Computed values

With DFT (r2SCAN), we obtain for a freestanding sheet of WMo2ReS8 (tungsten molybdenum rhenium sulfide) a calculated electronic band gap of 0.00 eV.
Calculations on Pb2Si2CGe3 (Cmm2) with hybrid DFT (HSE06) yield a calculated electronic band gap of 0.00 eV.
Calculations on CrCo2Ge (chromium cobalt germanide) (Fm-3m) (-4.5% (110) biaxial strain) with MVS yield a calculated electronic band gap of 0.00 eV.
Calculations on the Ta-Zn compound TaZn7 (Fm-3m) (under uniaxial strain of +1.5% in the [111] direction) with hybrid DFT (HSE06) yield a calculated electronic band gap of 0.00 eV.
With WC, we obtain for Ti4ZnRh (P4/nmm) (at 16 GPa) a calculated electronic band gap of 0.00 eV.
Calculations on Rb2Ag2ZrSe4 (C222) with HSEsol yield a calculated electronic band gap of 2.38 eV.
Calculations on GaSiO3 (P-31m) with GW (G0W0@HSE06) yield a calculated electronic band gap of 6.86 eV.
With DFT (PBEsol), we obtain for Cd4PbTe5 (cadmium lead telluride) (R-3m) (3 GPa) a calculated electronic band gap of 0.00 eV.